DFT results

According to r2SCAN+rVV10, tris(cyclopentadienyl)lanthanum adsorbed on amorphous SiO₂ with 4.1 OH/nm² (1.45 nm² of surface per supercell) (remark: not checked against measurements; one patch of a glass that a learned potential made; the slab has a lower form) has a non-dissociative adsorption energy (negative if bound) of -1.51 eV.
At the optB88-vdW//r2SCAN+rVV10 level, Mo(CO)6 adsorbed on a full inhibitor layer of benzenethiol (bound by PhSH → C6H5* + S* + ½ H2; 2.0 per nm²) on bare W(110) surface (1.48 nm² of surface per supercell) (remark: not checked against measurements) shows a non-dissociative adsorption energy (negative if bound) of -0.64 eV.
At the optB88-vdW//r2SCAN+rVV10 level, (1-ethyl-1,4-cyclohexadiene)(ethylbenzene)ruthenium adsorbed on a full inhibitor layer of pyridine (bound by pyridine → pyridine*; 2.5 per nm²), less one molecule per cell, on bare Ru(0001) surface (1.57 nm² of surface per supercell) (remark: not checked against measurements) shows a non-dissociative adsorption energy (negative if bound) of -1.37 eV.
According to optB88-vdW//r2SCAN+rVV10, MoO2Cl2 adsorbed on a full inhibitor layer of chlorotrimethylsilane (bound by SiMe3Cl + H* → SiC3H9* + HCl; 2.7 per nm²) on amorphous Al₂O₃ with 7.2 OH/nm² (1.11 nm² of surface per supercell) (remark: not checked against measurements; one patch of a glass that a learned potential made; the slab has a lower form) has a non-dissociative adsorption energy (negative if bound) of -0.71 eV.
According to HSE06-D3(BJ)//r2SCAN+rVV10, isopropoxodimethylaluminium adsorbed on amorphous Si₃N₄ surface with 4.3 NH₂ nm⁻² and 4.3 NH nm⁻² (1.16 nm² of surface per supercell) (remark: not checked against measurements; one patch of a glass that a learned potential made; the slab has a lower form) has a non-dissociative adsorption energy (negative if bound) of -2.11 eV.
At the HSE06-D3(BJ)//r2SCAN+rVV10 level, tetrakis(dimethylamido)hafnium adsorbed on a full inhibitor layer of trichloro(propyl)silane (bound by Si(nPr)Cl3 + H* → SiC3H7Cl2* + HCl; 2.5 per nm²), less one molecule per cell, on amorphous HfO₂ with 6.7 OH/nm² (1.19 nm² of surface per supercell) (remark: not checked against measurements; one patch of a glass that a learned potential made) shows a non-dissociative adsorption energy (negative if bound) of -1.14 eV.
At the rev-vdW-DF2//r2SCAN+rVV10 level, dicarbonyl(methylcyclopentadienyl)(nitrosyl)molybdenum adsorbed on H/O/TiN(111) with a full O layer on the next-layer N sites and an H:O ratio of 1:3, H sitting on O (0.93 nm² of surface per supercell) (remark: not checked against measurements) shows a non-dissociative adsorption energy (negative if bound) of -0.80 eV.